Within DFT (r2SCAN), Sr3MgO (space group Pm-3m) is found to have an atomic volume of 30.0 A^3/atom.

Nb$_{8}$V (space group I4/mmm) (-2.4% [001] uniaxial strain) was studied in DFT-PBEsol, where its atomic volume equals 16.9 A^3/atom.

SbAsTe3 (space group C2/m) was studied in PET-OMAD-S+D3(BJ) (machine-learned potential), where its atomic volume equals 27.7 A^3/atom.

ordered Sb$_{2}$Se$_{0.5}$Te$_{2.5}$ (space group Imm2) was studied in hybrid DFT (HSE06), where its DOS within ~0.2 eV of E$_{F}$ equals 0.556 states/eV per atom.

When NbCo2Sn (Fm-3m) is measured, the saturation moment per atom is 0.13 μB (L2_1). Within DFT (LDA), NbCo2Sn (space group Fm-3m) is found to have a net spin moment of 0.35 Bohr magnetons per atom.

inverse Heusler Mn$_{2}$CoSi (space group F$\bar{4}$3m) was studied in DFT (LDA) (remark: doubtful: it includes the strain energy of another functional's geometry), where its heat of formation equals -0.33 eV atom⁻¹.

Ba$_{2}$MnAl$_{2}$O$_{6}$ (space group R$\bar{3}$m) was studied in SevenNet-l3i5 (machine-learned potential) (remark: without LO-TO splitting), where its highest-frequency Γ mode without LO–TO splitting equals 871 cm^-1.

Within DFT (r2SCAN), Au$_{2}$GaPb$_{2}$ (space group Cmc2$_{1}$) (-1.5% [100] uniaxial strain) is found to have an atomic volume of 25.8 A^3/atom.

IrAlO$_{4}$ (space group I4$_{1}$md) (-2% [110] uniaxial strain) was studied in DFT (r2SCAN), where its a-axis length equals 6.248 Å, its c-axis length equals 5.994 Å, its mass per unit volume equals 8.043 g/cm³, its average nearest-neighbour interatomic distance equals 1.887 Å, its shortest bond length from Ir to its first coordination sphere equals 1.916 Å and its maximum distance from Ir to its first-shell neighbors equals 1.977 Å.

Within DFT (r2SCAN), Ba$_{2}$IrO$_{4}$ (space group P2/m) is found to have a mass per unit volume of 6.529 g/cm³, an average nearest-neighbour interatomic distance of 2.197 Å, an a-axis length of 6.226 Å, a cell parameter along the b axis of 3.410 Å, a c-axis length of 6.360 Å and a β (conventional cell) of 90.68 °.

Within PET-OMat-S (machine-learned potential), Nb$_{4}$W$_{5}$Co (space group P4/mmm) is found to have an elastic stiffness c44 of 53.40 GPa, a ν (Hill average) of 0.375, a longitudinal sound speed in the polycrystalline material of 4.816 km s⁻¹, a v$_{t}$ (polycrystal) of 2.151 km s⁻¹ and a Debye temperature Θ$_{D}$ from the average sound velocity of 284.1 K.

ScZrTaO6 (space group P42nm) was studied in DFT-PBEsol, where its atomic volume equals 12.1 A^3/atom.